At the DFT-r2SCAN level, Fe-B-Hf amorphous alloy (28 at.% B and 5 at.% Hf, balance Fe) (remark: a learned potential made the glass; the density missed its lab check) shows a Young's modulus (Y) of 181.042 GPa, a mean coordination by solid-angle shells of 11.935 and a mean bond length by solid-angle shells of 2.45 Å. According to DFT-r2SCAN, Zr-Al-Ta amorphous alloy (13 at.% Al and 9 at.% Ta, balance Zr) (remark: a learned potential made the glass) has a Young's modulus (Y) of 65.084 GPa. According to DFT-r2SCAN, iron gallium boride (Fe6GaB2) (Immm) has a Young's modulus (Y) of 215 GPa and a universal anisotropy index (5G_V/GR + KV/KR − 6) of 1.1. According to DFT-r2SCAN, amorphous Co84Hf16 (remark: a learned potential made the glass; the density missed its lab check) has a Young's modulus (Y) of 142.118 GPa, a mean coordination by solid-angle shells of 12.545 and a mean bond length by solid-angle shells of 2.608 Å. According to DFT-r2SCAN, intermetallic Ti2FeCo3 (R-3m) has a Young's modulus (Y) of 189 GPa and a universal anisotropy index (5G_V/GR + KV/KR − 6) of 1.5. According to DFT-r2SCAN, Ni-Y-Si amorphous alloy (36 at.% Y and 8 at.% Si, balance Ni) (remark: a learned potential made the glass; the density missed its lab check) has a Young's modulus (Y) of 63.826 GPa, a mean coordination by solid-angle shells of 11.307 and a mean bond length by solid-angle shells of 2.865 Å. At the DFT-r2SCAN level, Zr-Ni amorphous alloy (46 at.% Ni, balance Zr) (remark: a learned potential made the glass; the density missed its lab check) shows a Young's modulus (Y) of 70.634 GPa, a mean coordination by solid-angle shells of 12.197 and a mean bond length by solid-angle shells of 2.903 Å. According to DFT-r2SCAN, Zr-Ni-Cu amorphous alloy (14 at.% Ni and 13 at.% Cu, balance Zr) (remark: a learned potential made the glass) has a Young's modulus (Y) of 53.332 GPa. According to DFT-r2SCAN, Fe-B-Sc amorphous alloy (29 at.% B and 12 at.% Sc, balance Fe) (remark: a learned potential made the glass; the density missed its lab check) has a Young's modulus (Y) of 147.363 GPa, a mean coordination by solid-angle shells of 11.770 and a mean bond length by solid-angle shells of 2.496 Å. According to DFT-r2SCAN, amorphous Fe76Si12Zr12 (remark: a learned potential made the glass; the density missed its lab check) has a Young's modulus (Y) of 111.463 GPa, a mean coordination by solid-angle shells of 12.475 and a mean bond length by solid-angle shells of 2.657 Å. According to DFT-r2SCAN, amorphous Fe69Ni16B15 (remark: a learned potential made the glass) has a Young's modulus (Y) of 147.638 GPa. At the DFT-r2SCAN level, Fe-B-C amorphous alloy (16 at.% B and 5 at.% C, balance Fe) (remark: a learned potential made the glass) shows a Young's modulus (Y) of 158.641 GPa. At the DFT-r2SCAN level, Fe-B-Ni amorphous alloy (20 at.% B and 7 at.% Ni, balance Fe) (remark: a learned potential made the glass) shows a Young's modulus (Y) of 149.162 GPa. According to DFT-r2SCAN, a-Fe-P-Si (21 at.% P and 20 at.% Si, balance Fe) (remark: a learned potential made the glass) has a Young's modulus (Y) of 151.499 GPa. According to DFT-r2SCAN, hafnium cobalt germanide (Hf2CoGe2) (C2/m) has a Young's modulus (Y) of 203 GPa and a universal anisotropy index (5G_V/GR + KV/KR − 6) of 0.36. According to DFT-r2SCAN, Co-Zr amorphous alloy (13 at.% Zr, balance Co) (remark: a learned potential made the glass; the density missed its lab check) has a Young's modulus (Y) of 129.007 GPa, a mean coordination by solid-angle shells of 12.495 and a mean bond length by solid-angle shells of 2.595 Å.